First-principles data

rhombohedral Nb4C2SCl2 (space group No. 160) by r2SCAN+rVV10 → width of the transparency window above the lowest plasmon 0.00 eV, width of the energy window where the principal components of Re ε differ in sign 0.50 eV, chroma C* 29, perceptual lightness L* 81, redness (a*) -10, b* 27
orthorhombic CuSrO2 (space group No. 63) by r2SCAN → width of the transparency window above the lowest plasmon 0.51 eV, width of the energy window where the principal components of Re ε differ in sign 2.08 eV, chroma C* 22, perceptual lightness L* 63, redness (a*) 5, b* 22
YSe2S (space group Cmcm) by r2SCAN+rVV10 → width of the transparency window above the lowest plasmon 0.00 eV, width of the energy window where the principal components of Re ε differ in sign 2.53 eV, chroma C* 18, perceptual lightness L* 86, redness (a*) -5, b* 17
Mg2Sb (space group F-43m) by r2SCAN → width of the transparency window above the lowest plasmon 0.00 eV, width of the energy window where the principal components of Re ε differ in sign 0.00 eV, chroma C* 16, perceptual lightness L* 77, redness (a*) -5, b* -15
rhombohedral Pd2MgLi3Ge2 (space group No. 160) by r2SCAN → width of the transparency window above the lowest plasmon 0.00 eV, width of the energy window where the principal components of Re ε differ in sign 0.00 eV, chroma C* 75, perceptual lightness L* 86, redness (a*) 1, b* 75
orthorhombic Pd2Rb3H5 (space group No. 71) by r2SCAN+rVV10 → width of the transparency window above the lowest plasmon 0.00 eV, width of the energy window where the principal components of Re ε differ in sign 0.36 eV, chroma C* 6, perceptual lightness L* 59, redness (a*) -1, b* 6
orthorhombic HgLiI (space group No. 63) by r2SCAN+rVV10 → width of the transparency window above the lowest plasmon 0.15 eV, width of the energy window where the principal components of Re ε differ in sign 0.65 eV, chroma C* 6, perceptual lightness L* 71, redness (a*) -3, b* 5
ZnBN (space group R-3m) by r2SCAN+rVV10 → width of the transparency window above the lowest plasmon 0.00 eV, width of the energy window where the principal components of Re ε differ in sign 0.43 eV, chroma C* 21, perceptual lightness L* 75, redness (a*) 2, b* -21
trigonal Ag3K2BH4 (space group No. 143) by r2SCAN+rVV10 → width of the transparency window above the lowest plasmon 0.20 eV, width of the energy window where the principal components of Re ε differ in sign 2.30 eV, chroma C* 8, perceptual lightness L* 85, redness (a*) -3, b* 8
trigonal Cu2H (space group No. 164) by r2SCAN → width of the transparency window above the lowest plasmon 0.00 eV, width of the energy window where the principal components of Re ε differ in sign 0.42 eV, chroma C* 12, perceptual lightness L* 81, redness (a*) 1, b* 11
fluorite-type Al2Cu (space group No. 225) by r2SCAN → width of the transparency window above the lowest plasmon 0.00 eV, width of the energy window where the principal components of Re ε differ in sign 0.00 eV, chroma C* 31, perceptual lightness L* 65, redness (a*) 2, b* -30
3R-Ta2CS2 (space group R-3m) by r2SCAN → width of the transparency window above the lowest plasmon 0.00 eV, width of the energy window where the principal components of Re ε differ in sign 1.15 eV, chroma C* 10, perceptual lightness L* 59, redness (a*) -3, b* -9